DFT results

[B3LYP-D4/C-PCM] first transition state in the aqueous oxidation of the Si-Si bond of Si(SiH3)2(OH)-SiH3 (a cluster model of silicon) by H2O2, 3 further explicit waters, etchant at 1 mol/L, multistep oxidation; at this point: Si-O forms and H transfer: Si–Si distance to the leaving group = 2.452 Å, modulus of the imaginary frequency ωi = 256 cm⁻¹, length of the partially formed Si-O bond = 2.004 Å, attack angle relative to the bond to the leaving group = 174 °
[ωB97X-D3(BJ)] gaseous ZnFI⁻, doublet, anion of: fluoroiodozinc: mode 1 harmonic frequency (3 modes sorted low to high) = 99 cm⁻¹, mode 2 harmonic frequency (3 modes sorted low to high) = 178 cm⁻¹, mode 3 harmonic frequency (3 modes sorted low to high) = 492 cm⁻¹
[DLPNO-CCSD(T)/CBS//B3LYP-D4 plus ωB97M-V/SMD solvation] aqueous cleavage of the Si-O bond of SiF3-OH by OH⁻, plus 3 explicit H2O, etchant conc. 1 M, proceeding associatively on a path other than the lowest found (remark: this method missed its lab check): Gibbs energy of activation at 25 °C taken as the largest increase from the reactants or any preceding minimum = 80.3 kJ/mol
[CCSD(T)//ωB97X-D3(BJ)] TiO⁺ + H + 2e⁻ channel in electron ionization of gaseous Ti(O)H (remark: not checked against measurements; some of this molecule's thresholds have a large triples correction): thermodynamic threshold energy at 0 K = 9.39 eV
[rev-vdW-DF2] Ru(10-11) slab with a single N-for-Ru substitution at 2.3 Å depth, N shifts off the site during geometry optimization (remark: this method missed its lab check on pure metals): substitutional impurity formation energy (μ_N set by gaseous NH3 minus 3/2 H2, μ_Ru by bulk solid Ru) = 3.63 eV, segregation energy E_seg with respect to the same type of site at a depth of 4.4 Å (negative if this site is favoured) = -0.44 eV
[r²SCAN + SOC] Sc2Os5B4 (Pbam), r2SCAN structure, axes c < a < b: (ρ₀λ)_a, constant mean free path = 101 ×10⁻¹⁶ Ω m², ρ₀λ product along b (constant mean free path approximation) = 40.4 ×10⁻¹⁶ Ω m², (ρ₀λ)_c, constant mean free path = 48.7 ×10⁻¹⁶ Ω m², ρλ product (constant mean free path, from the direction-averaged conductivity) = 54.4 ×10⁻¹⁶ Ω m²
[harmonic transition-state theory on rev-vdW-DF2] reaction MoH2Cp2* → MoH2(cyclo[CCHCHCHCH])(Cp)* + H* on Si-terminated Mo5Si3(110) (remark: this method missed its lab check on barriers; the saddle has no imaginary mode on a rigid slab): lg(k_fwd/s⁻¹) at 200 °C = 5.7, lg(k_fwd/s⁻¹) at 300 °C = 6.9, lg(k_fwd/s⁻¹) at 400 °C = 7.7, log10 of the reverse rate coefficient in s⁻¹ per surface site at 300 °C, for unit coverages of the reacting species = -2.0, log10 of the reactive sticking probability at 300 °C = 0.0
[ωB97M-V//r²SCAN+rVV10] Cl2 adsorbed on Si(100)-(2×1), with one OH and one H on each dimer, and every OH on the same side of the row, coverage 0.85 per nm², intact (remark: not checked against measurements; at best metastable, as a reacted form is lower in r2SCAN+rVV10): adsorbate binding energy Eb (more negative = stronger binding) = -0.30 eV
[r²SCAN+rVV10 on rescaled rev-vdW-DF2 geometries] Mo(110) slab with a single Al-for-Mo substitution at 4.4 Å depth (remark: the same calculation in rev-vdW-DF2 missed its lab check on pure metals): Al_Mo defect formation energy with chemical potentials from solid Al and solid Mo = -0.63 eV
[ωB97M-V//ωB97X-D3(BJ)] gas-phase dissociation Te(vinyl)⁺ → Te + C2H3⁺ (remark: not checked against measurements): reaction energy for dissociation at 0 K = 2.84 eV
[LAK on r²SCAN geometries] amorphous indium gallium zinc oxide with an atomic ratio of In:Ga:Zn = 2:1:1, O atom (bonded to 4 In; 2.86 Å from the defect) at an O vacancy holding two H (charge +2; as one H on metal and a hydroxyl; the missing O was bonded to 2 In and 2 Zn; nearest metals Zn at 1.9 Å, In at 2.2 Å, In at 2.2 Å, Zn at 2.6 Å and Zn at 3.5 Å) (remark: such values missed their lab check; a learned potential made the glass; the sign means little, as η is near 1): NQCC C_Q for ¹⁷O = 1.98 MHz
[HSE06] Zn-substituted m-phase HfO2 (P21/c) with a Zn cation fraction of 9.38% and a compensating O-vacancy fraction of 4.69%, stress-free, Hf29Zn3O61 SQS supercell, one configuration: mean static relative permittivity at constant strain = 16.8, smallest principal value of εr^S (static) = 14.9, intermediate principal component of the static permittivity tensor (clamped) = 17.6, greatest principal value of the static relative permittivity tensor at zero strain change = 17.9
[r²SCAN+rVV10] oxygen-deficient Sc-doped rutile TiO2 (2 Ti-site Sc and 1 O vacancy in 8 f.u.), (101) film strained to lattice-match IrO2, minimum-energy configuration among those sampled, P1 space group (remark: not checked against measurements): deformation energy vs. the unstressed lattice = 35.8 meV per formula unit, average biaxial stress (+ tensile, − compressive) = -7.5 GPa, imposed in-plane lattice strain via the basal cell edge (+ = tensile) = -3.52 %, strain applied to the film plane via the c lattice parameter (tension positive) = 3.47 %
[r2SCAN] rock-salt lanthanum antimonide (Fm-3m), after r2SCAN structural relaxation (remark: without dispersion, so weakly bound layers or chains may lie too far apart; its Fermi surface is small, so slight doping could change this greatly): mean Fermi velocity vF = 3.93 ×10⁵ m/s
[harmonic transition-state theory on r²SCAN+rVV10//rev-vdW-DF2] the reaction Al(C2H5)(MeCp)* → Al(MeCp)* + C2H5* on Al/Sc-terminated Al3Sc(111) (remark: the same calculation in rev-vdW-DF2 missed its lab check on barriers): lg(k_fwd/s⁻¹) at 200 °C = 6.4, lg(k_fwd/s⁻¹) at 300 °C = 7.5, lg(k_fwd/s⁻¹) at 400 °C = 8.2, log10 of the reverse rate coefficient in s⁻¹ per surface site at 300 °C, for unit coverages of the reacting species = 4.6
[PBEsol] 3C-silicon carbide (F-43m), Pt incorporated on the C sublattice, zero net charge (remark: from a small supercell, whose images affect the defect strongly): Pt-Si bond length (3 nearest Si atoms) = 2.26 Å, Pt–Si stretching force constant for the 3 nearest Si neighbors = 13.3 eV/Å², separation between platinum and its 4th closest neighboring silicon atom = 2.29 Å, spring constant along the line from platinum to the 4th closest silicon atom = 12.7 eV/Å²
[HSE06-D3(BJ) on r²SCAN+rVV10 geometries] bilayer of WSSe (S-W-Se from the bottom) on MoSSe (S-Mo-Se from the bottom) in AbA CbC stacking, stacking written from the bottom layer up, anion sites capitalized, lattice mismatch fully accommodated by strain (remark: not checked against measurements): ΔV (top vacuum − bottom vacuum) = 1486.1 mV
[PBEsol] perovskite polymorph of BaZrO3, (001) film at +2% biaxial strain, space group Fmmm (remark: not checked against measurements; its symmetry isn't settled): deformation energy vs. the unstressed lattice = 57.0 meV per formula unit, average biaxial stress (+ tensile, − compressive) = 6.2 GPa
[r²SCAN+rVV10] a free-standing (-101) film of 4 cation layers cut from monoclinic (P21/c) Hf0.5Zr0.5O2, Hf and Zr in alternate planes, bare (remark: not checked against measurements; the film left that phase as it relaxed, and what it became depends on the search): surface excess energy per unit area relative to the parent crystal, averaged over both sides = 1.630 J/m^2, energy with respect to the bulk monoclinic (P21/c) phase = 891.1 meV per cation, abs. face-to-face vacuum-level offset = 0.00 eV
[r²SCAN+rVV10] β-phase Si3N4(0001) with 6.0 NH2 and 6.0 NH per square nanometre and HF adsorbed on it, molecular adsorption, coverage 0.67 nm⁻²: net charge of the adsorbed species by Bader partitioning = -0.12 e, vacuum energy level shift on adsorption = 0.53 eV
[r²SCAN molecular dynamics] amorphous SiO2 with 1.4 free OH per nm², one impact of a neutral 5 eV H atom, incident along the normal, on a line that passes 0.34 Å from O 0.6 Å below the top and 1.46 Å from Si 1.2 Å below the top, slab at 0 K, depths below the host's highest atom, negative above it (remark: one trajectory, not a mean; a learned potential made the glass): kinetic energy of the impinging particle at a simulation time of 12.4 fs = 3.83 eV, kinetic energy of the impinging particle at a simulation time of 14.7 fs = 4.04 eV, kinetic energy of the impinging particle at a simulation time of 17 fs = 4.04 eV, kinetic energy of the impinging particle at a simulation time of 19.3 fs = 4.03 eV
[PBE0-D3(BJ)//ωB97X-D3(BJ)] gas-phase dissociative electron attachment e⁻ + GaH2Me → GaHMe⁻ + H (remark: not checked against measurements): thermodynamic threshold energy at 0 K = 2.33 eV
[PBE0-D3(BJ)//ωB97X-D3(BJ)] gas-phase dissociative electron attachment e⁻ + MoCl4(NMe2) → MoCl3(NMe2) + Cl⁻ (remark: not checked against measurements): thermodynamic threshold energy at 0 K = -1.19 eV
[LAK on r²SCAN geometries] am-InGaZnO4, In atom (bonded to 5 O; 3.82 Å from the defect) at interstitial H (charge -1; as H on metal; nearest metals Zn at 1.6 Å, Zn at 1.8 Å, In at 2.7 Å, In at 2.7 Å and Zn at 3.2 Å) (remark: such values missed their lab check, which had only other elements; a learned potential made the glass; usually not the lowest form at this charge; includes a lasting rearrangement of the glass): nuclear quadrupole interaction constant C_Q(¹¹⁵In) = 255 MHz